Computed values

Within r2SCAN meta-GGA, ε-Mn$_4$N is found to have a lattice constant a of 3.982 Å. As measured, it has a = 3.86 Å (ε, face-centered cubic).
Within PET-MAD-S 1.6 (machine-learned potential), Cd substituting for Ti in δ′-Ti2N in I41/amd (1 in 20) is found to have a substitution energy of 3.4 eV.
I at the Se position (I$_{\mathrm{Se}}$) in Be3 Se4 Zn1 in P$\bar{4}$3m, cubic (1 out of 32) was studied in GGA-PBEsol (remark: doubtful), where its substitution energy equals 2.5 eV.
Within PET-OMAD-S (machine-learned potential), Ba1 Ge1 Pd2(11$\bar{2}$0) in R$\bar{3}$m, rhombohedral (13.1 Å thick layer) is found to have a surface energy of 0.9 J/m2.
A neutral Cd-on-Ba antisite defect (Cd$_{\mathrm{Ba}}$) in Ba2 Cd1 H6 in I4/mmm, tetragonal (36-site supercell) was studied in GGA-PBEsol, where its mean outward shift of the defect site's first shell of neighbours equals -0.159 Å and its largest shift of a host atom equals 0.201 Å.
Zr at the Ta position (Zr$_{\mathrm{Ta}}$) in Ta1 W7 in P$\bar{4}$m2, tetragonal (1 out of 4) was studied in N12 (remark: doubtful: it includes the strain energy of another functional's geometry), where its substitution energy equals 0.7 eV.
Within MACE-MPA-0 (machine-learned potential), Fe5CoPtNi5 in Cm is found to have an energy of formation of -0.1 eV/atom.
A neutral Co-on-Cr antisite defect (Co$_{\mathrm{Cr}}$) in Co2 Cr1 Zn2 in I4/mmm, tetragonal (25-site supercell) was studied in GGA-PBEsol, where its density of states within about 0.4 eV of the Fermi level equals 0.801 states/eV per atom.